formula  case  method  remark  result
(101) surface of α-cristobalite SiO$_2$ bearing 2.4 trimethylsiloxy and 2.4 OH groups per square nanometer  Al atom (bonded to 3 Cl, and to O of the surface) of intact adsorbed AlCl3, 0.61 nm⁻² coverage  PBEsol ΔSCF on r2SCAN+rVV10 geometries  its lab check passed, but had no case like this; one of several forms of this termination; its calibration, in a metal, may not carry over  core-level Al 2p3/2 binding energy (from the vacuum level of the adsorbate-free surface, calibrated to one measured line) 80.03 eV
S in place of one Rh atom 2.2 Å below the Rh(111) surface  -  rev-vdW-DF2  this method missed its lab check on pure metals  substitution energy (S taken from gaseous H2S minus H2, Rh returned to solid Rh) 0.71 eV; segregation energy (from the like site 4.3 Å deep, negative if this site is favored) -0.31 eV
the gas-phase reaction Mo(PhEt)2 → Mo(PhEt) + PhEt  PhEt: ethylbenzene  ωB97M-V//PBE0-D3(BJ)  not checked against measurements; unsure, as CCSD(T) disagrees  reaction enthalpy at 298 K 341.3 kJ/mol
HCl* → Cl* + H* on Cl-precovered Ru(0001) (7.9 Cl atoms/nm²)  supercell area of 1.02 nm²  harmonic transition-state theory on r2SCAN+rVV10//rev-vdW-DF2  the same calculation in rev-vdW-DF2 missed its lab check on clean surfaces' barriers  log10 of the forward rate constant in s⁻¹ (200 °C) 8.3; log10 of the forward rate constant in s⁻¹ (300 °C) 8.9; log10 of the forward rate constant in s⁻¹ (400 °C) 9.4; log10 of the backward rate constant in s⁻¹ (300 °C, per site at unit coverages) 8.5; log10 of the reaction probability per collision from the gas (300 °C, if the layer doesn't block it) -3.9